Computed values

monoclinic CaZnAs (space group C2/m), (010) surface plane, thickness t = 12.6 Å by HISS → electron affinity 2.6 eV
triclinic trinickel boride (space group P1), Co substitutional on Ni (CoNi) (next to 3 B and 10 Ni), 1 out of 24 by MACE-MPA-0 (machine-learned potential) → substitutional energy 0.2 eV
trigonal La9In3N2 (space group P-3m1), S substitutional on N (SN), 1 out of 4 by HSE12s → density of states N(E) averaged over approximately E_F ± 0.4 eV 0.650 states/eV per atom
URe3O12 (space group Im-3m) by GAM (remark: doubtful: the cell and its end members may not have kept one structure) → mixing energy relative to UO3 and ReO3 in the Pm-3m structure 123.5 meV/atom
trigonal In2Ga2S3Te (space group P3m1), I substitutional on S (IS) (site 1 of 3), 1 out of 12 by r2SCAN+D3(BJ) (remark: doubtful) → substitutional energy 1.4 eV
monoclinic Y6AuSe5 (space group C2/m), P substitutional on Se (PSe) (site 3 of 3), 6.67% P-doped by r2SCAN meta-GGA → lattice parameter along the a axis 7.118 Å, lattice constant b 12.31 Å, c-axis lattice parameter 7.093 Å, average nearest-neighbor distance at the 6-coordinate dopant site 2.826 Å, change in average atomic volume -0.474 %
monoclinic Sn3GeSi10 (space group Cm), neutral missing Si atom (VSi) (site 6 of 10), 42-atom cell, chemical potentials of the pure elements by r2SCAN meta-GGA → defect formation energy 2.3 eV
tetragonal ordered Sn0.25Si0.25Ge0.5 (space group P-4m2), Bi substitutional on Ge (BiGe) (next to 4 Si), 1 out of 16 by DFT (PBEsol) → substitutional energy 1.0 eV